First-principles data

Pt<sub>3</sub>Ni<sub>5</sub>GeSi<sub>3</sub> (Pm), neutral interstitial O, 24-atom supercell
functional: r²SCAN+rVV10
D(E) averaged from about 0.4 eV below to about 0.4 eV above E<sub>F</sub>: 0.284 states/eV per atom

Y<sub>5</sub>TeSe<sub>5</sub> (C2/m), (100) surface, d<sub>slab</sub> = 12.2 Å
functional: PBEsol
WF: 3.32 eV

HfZrAg<sub>2</sub> (Cmm2)
functional: HSE06
theoretical energy band gap: 0.00 eV

YbRu<sub>2</sub>Ge<sub>2</sub> (I4/mmm), neutral vacancy on the Ge sublattice, 25-atom supercell
functional: r2SCAN
mean outward relaxation of the nearest neighbours around the defect: -0.285 Å
maximum host-atom displacement Δr<sub>max</sub>: 0.327 Å

ZrTi<sub>4</sub>NbN<sub>6</sub> (P3m1), neutral vacancy on the N sublattice (site 4 of 6), 48-atom supercell
functional: vdW-DF2
remark: doubtful: the cells may differ in a second way, such as a distortion that only some of them made, so their differences needn't come from the stated change
D(E) averaged from about 0.4 eV below to about 0.4 eV above E<sub>F</sub>: 0.431 states/eV per atom

SrRh<sub>2</sub>Sn<sub>2</sub> (P4/nmm), neutral vacancy on the Sr sublattice, 30-atom supercell
functional: r2SCAN
mean outward relaxation of the nearest neighbours around the defect: -0.019 Å
maximum host-atom displacement Δr<sub>max</sub>: 0.086 Å

BaCaTe<sub>4</sub> (P4/nbm), (100) surface, d<sub>slab</sub> = 13.8 Å
functional: LDA
E<sub>vac</sub> − E<sub>CBM</sub>: 3.68 eV

Pt<sub>2</sub>Ag<sub>3</sub> (R-3m), (10-11) surface, d<sub>slab</sub> = 4.8 Å
functional: r2SCAN
surface energy σ: 1.49 J/m^2

YNi<sub>2</sub>Al<sub>3</sub> (P6/mmm), Al-site Si (site 1 of 2), 1/18 substitution
functional: LDA
remark: doubtful: it includes the strain energy of another functional's geometry
substitution energy: -0.11 eV

IrAgCu<sub>6</sub> (P4/mmm), neutral vacancy on the Cu sublattice (next to 2 Ag, 8 Cu and 2 Ir), pure-element reservoirs, 32-atom supercell
functional: r2SCAN
energy of formation: 1.25 eV

MgVO<sub>3</sub> (Cmcm), (110) surface, d<sub>slab</sub> = 14.0 Å
functional: LDA
largest local magnetic moment (spin contribution): 0.958 μB

Ta<sub>2</sub>NbIr (P4<sub>2</sub>/mmc), Ir-site Ag, 1/8 substitution
functional: r2SCAN
substitution energy: 3.11 eV

Co2Ni6SiGe3 (Pm), neutral Si-on-Co antisite (next to 3 Ge, 8 Ni and 2 Si), 24-atom cell
functional: optB88-vdW
D(E) averaged from about 0.4 eV below to about 0.4 eV above E<sub>F</sub>: 0.476 states/eV per atom

rock-salt ScSe (Fm-3m), Sc-site Al, 1/16 substitution
functional: TM
remark: doubtful: it includes the strain energy of another functional's geometry
substitution energy: 2.50 eV

Ca<sub>5</sub>Ir<sub>3</sub>O<sub>12</sub> (P-62m), Ca-site Ga (6-fold site), 1/10 substitution
functional: r2SCAN
D(E) averaged from about 0.4 eV below to about 0.4 eV above E<sub>F</sub>: 0.500 states/eV per atom

HfTaNbN<sub>3</sub> (P3m1), neutral vacancy on the Hf sublattice (site 2 of 2), 48-atom supercell
functional: r2SCAN
mean outward relaxation of the nearest neighbours around the defect: 0.038 Å
maximum host-atom displacement Δr<sub>max</sub>: 0.072 Å

CaMg<sub>2</sub>Cu<sub>4</sub>, film, in (100) orientation,, thickness: approx. 8 Å, indexing: ordered cell, substitution: Au for outermost Cu
functional: vdW-DF3-opt1
remark: doubtful
D(E) averaged from about 0.2 eV below to about 0.2 eV above E<sub>F</sub>: 0.320 states/eV per atom

MoRu6 (C2/m)
functional: r²SCAN+SOC
enthalpy of formation: 0.09 eV per atom

ZrTe<sub>2</sub> (R-3m)
functional: r²SCAN+D3(BJ)
V/N: 31.9 Å3/atom

Cs2ReFBr5 (I4mm), (100) surface, 3.7 Å film
functional: HISS
remark: not the ground state
magnetization M: 0.33 μB per atom

WFePt2 (P4/mmm)
functional: PBEsol
remark: without LO-TO splitting
highest optical phonon frequency at Γ: 245 1/cm

Zr<sub>6</sub>GeBi<sub>2</sub> (P-62m)
functional: r2SCAN
theoretical energy band gap: 0.00 eV

Cs3MnF7 (P4/mbm), K substituting for Cs (10-fold site), 1 in 12
functional: PBEsol
total magnetization of the cell: 12 μB
largest local magnetic moment (spin contribution): 2.488 μB

SnS (P2<sub>1</sub>2<sub>1</sub>2<sub>1</sub>), (001) surface, d<sub>slab</sub> = 19.4 Å
functional: HISS
remark: doubtful: the cells may differ in a second way, such as a distortion that only some of them made, so their differences needn't come from the stated change
ionization energy: 4.75 eV
measured: SnS (Pnma): ionisation energy = 4.71 eV (single crystal, 300 K, XPS)

Co<sub>2</sub>CdSi (Cmmm)
functional: HSE12
theoretical energy band gap: 0.00 eV

CaMg2Y3 (P4/mmm), Mn substituting for Mg, 1 in 8
functional: PBEsol
D(E) averaged from about 0.4 eV below to about 0.4 eV above E<sub>F</sub>: 1.164 states/eV per atom
spin polarization near the Fermi level: -7.80 %
total magnetization of the cell: 0.520 μB
largest local magnetic moment (spin contribution): 3.274 μB

LuAlO3 (Pm-3m)
functional: PBEsol
V/N: 9.8 Å3/atom

AlB<sub>2</sub> (P6/mmm), Al-site Au, x_Au = 4.17%
functional: r2SCAN
D(E) averaged from about 0.4 eV below to about 0.4 eV above E<sub>F</sub>: 0.130 states/eV per atom

La3Pt4Ge2Si2 (Immm), neutral Pt vacancy (4-fold site), 33-atom cell, from the pure elements
functional: SOGGA11
remark: doubtful: it includes the strain energy of another functional's geometry
energy of formation: 1.50 eV

Ca<sub>3</sub>RhGa<sub>3</sub>Ge<sub>2</sub> (P-62m), (10-10) surface, d<sub>slab</sub> = 11.9 Å
functional: BEEF-vdW
D(E) averaged from about 0.2 eV below to about 0.2 eV above E<sub>F</sub>: 0.596 states/eV per atom

Heusler ZrNi<sub>2</sub>Sn, (110) surface, d<sub>slab</sub> = 11.0 Å
functional: LDA
remark: doubtful: it includes the strain energy of another functional's geometry
surface energy σ: 1.83 J/m^2

SrRh<sub>6</sub>SiAs<sub>3</sub> (P-6m2), neutral antisite As on the Rh sublattice (12-fold site), pure-element reservoirs, 33-atom supercell
functional: PBEsol
energy of formation: 2.24 eV